Calculated properties

Task: estimate the SevenNet-l3i5 (machine-learned potential) result for tantalum vanadium germanide (Ta2VGe6) (space group C222, #21).
Answer: GH 60.87 GPa, VRH Young's modulus 157.2 GPa, VRH Poisson's ratio 0.291, longitudinal sound velocity vl (polycrystalline) 4.582 km s⁻¹, transverse wave speed cT in a polycrystalline solid 2.488 km s⁻¹ and elastic Debye temperature θD 328.5 K

Task: estimate the PET-OMat-S (machine-learned potential) result for vanadium silicide (V5Si) (space group Cmmm, #65).
Answer: GH 61.13 GPa, VRH Young's modulus 165.1 GPa, VRH Poisson's ratio 0.350, longitudinal sound velocity vl (polycrystalline) 6.685 km s⁻¹, transverse wave speed cT in a polycrystalline solid 3.209 km s⁻¹ and elastic Debye temperature θD 454.7 K

Q: What does MACE-MPA-0 (machine-learned potential) give for the Dy-Y-Ti-Co compound DyYTi4Co4 (space group Cmmm, #65)?
A: The GH is 46.90 GPa, the VRH Young's modulus is 124.8 GPa, the highest zone-center phonon frequency of the computed cell is 297.2 cm-1, the alloy formation enthalpy from the I4/mmm parent compounds YTi2Co2 and DyTi2Co2 is 0.234 meV per atom, the VRH Poisson's ratio is 0.330 and the longitudinal sound velocity vl (polycrystalline) is 5.304 km s⁻¹.

Q: What does DFT (PBEsol) give for Y4SbS3 (space group I4/mmm, #139)?
A: The GH is 44.51 GPa, the VRH Young's modulus is 114.3 GPa, the second-order elastic constant C11 is 214.9 GPa, the second-order elastic constant C12 is 22.11 GPa, the second-order elastic constant C13 is 22.84 GPa and the second-order elastic constant C33 is 230.3 GPa.

Task: estimate the PET-OMat-S (machine-learned potential) result for Cs2TiBr4Cl2 (space group I4/mmm).
Answer: GH 4.16 GPa, VRH Young's modulus 10.71 GPa, second-order elastic constant C11 13.98 GPa, second-order elastic constant C12 4.12 GPa, second-order elastic constant C13 6.45 GPa and second-order elastic constant C33 13.56 GPa

Q: What does MACE-MPA-0 (machine-learned potential) give for cesium rubidium iridium selenide (CsRb2Ir3Se6) (space group Cm, #8)?
A: The GH is 28.35 GPa, the VRH Young's modulus is 72.56 GPa, the VRH Poisson's ratio is 0.280, the longitudinal sound velocity vl (polycrystalline) is 3.546 km s⁻¹, the transverse wave speed cT in a polycrystalline solid is 1.961 km s⁻¹ and the elastic Debye temperature θD is 221.2 K.

Task: estimate the SevenNet-0 (machine-learned potential) result for BaZn2SiSn (space group I4mm, #107).
Answer: GH 12.61 GPa, VRH Young's modulus 34.58 GPa, second-order elastic constant C11 64.14 GPa, second-order elastic constant C12 27.89 GPa, second-order elastic constant C13 39.47 GPa and second-order elastic constant C33 62.44 GPa

Task: estimate the DFT (PBEsol) result for sodium aluminum sulfide (NaAlS2) (space group C2/c, #15).
Answer: GH 15.36 GPa, VRH Young's modulus 37.95 GPa, VRH Poisson's ratio 0.235, longitudinal sound velocity vl (polycrystalline) 4.468 km s⁻¹ and transverse wave speed cT in a polycrystalline solid 2.630 km s⁻¹

Task: estimate the DFT (PBEsol) result for rubidium sodium lithium telluride (Rb2NaLiTe2) (space group P-4m2, #115).
Answer: GH 9.48 GPa, VRH Young's modulus 24.30 GPa, second-order elastic constant C11 33.47 GPa, second-order elastic constant C12 9.00 GPa and second-order elastic constant C13 13.74 GPa

Q: What does DFT (PBEsol) give for lithium lead fluoride (Li2PbF6) (space group P-31m, #162)?
A: The GH is 32.38 GPa, the VRH Young's modulus is 81.54 GPa, the second-order elastic constant C11 is 90.26 GPa, the second-order elastic constant C12 is 30.95 GPa and the second-order elastic constant C13 is 42.30 GPa.

Task: estimate the PET-OMAD-S (machine-learned potential) result for scandium carbide (Sc3C2) (space group R-3c, #167).
Answer: GH 73.53 GPa, VRH Young's modulus 186.2 GPa, second-order elastic constant C11 221.9 GPa, second-order elastic constant C12 88.94 GPa, second-order elastic constant C13 86.12 GPa and second-order elastic constant C33 229.6 GPa

Task: estimate the MACE-MPA-0 (machine-learned potential) result for the Ru-Zn-Ga-Sn compound Ru6ZnGaSn4 (space group P6/mmm, #191).
Answer: GH 27.93 GPa, VRH Young's modulus 78.29 GPa, second-order elastic constant C11 161.7 GPa, second-order elastic constant C12 142.5 GPa, second-order elastic constant C13 86.46 GPa and second-order elastic constant C33 241.2 GPa

Q: What does PET-OMat-S (machine-learned potential) give for the Ni-Cu-In compound NiCu2In (space group P4/mmm, #123)?
A: The GH is 45.02 GPa, the VRH Young's modulus is 121.1 GPa, the second-order elastic constant C11 is 161.6 GPa, the second-order elastic constant C12 is 124.3 GPa, the second-order elastic constant C13 is 106.3 GPa and the second-order elastic constant C33 is 172.0 GPa.

Q: What does PET-OMat-S (machine-learned potential) give for the Mg-Y-Sc-Pt compound MgYScPt2 (space group I-4m2, #119)?
A: The GH is 13.44 GPa, the VRH Young's modulus is 38.51 GPa, the second-order elastic constant C11 is 107.4 GPa, the second-order elastic constant C12 is 84.25 GPa, the second-order elastic constant C13 is 80.82 GPa and the second-order elastic constant C33 is 168.8 GPa.

Task: estimate the PET-OMAD-S+D3(BJ) (machine-learned potential) result for ordered Ge0.125Si0.875C (space group P-4m2, #115).
Answer: GH 169.9 GPa, VRH Young's modulus 403.7 GPa, second-order elastic constant C11 478.7 GPa, second-order elastic constant C12 31.02 GPa, second-order elastic constant C13 138.6 GPa and second-order elastic constant C33 366.2 GPa

Q: What does PET-OMAD-S+D3(BJ) (machine-learned potential) give for copper indium aluminum telluride (Cu2InAlTe4) (space group I-42m, #121)?
A: The GH is 20.01 GPa, the VRH Young's modulus is 53.84 GPa, the second-order elastic constant C11 is 73.84 GPa, the second-order elastic constant C12 is 50.66 GPa, the second-order elastic constant C13 is 50.03 GPa and the second-order elastic constant C33 is 73.51 GPa.